First-principles data

- CaMg6ZnO8 [P4/mmm], neutral O vacancy (next to 2 Ca, 2 Mg and 2 Zn), 32-atom cell, from the pure elements: SCAN (remark: doubtful: it includes the strain energy of another functional's geometry) energy of formation 5.84 eV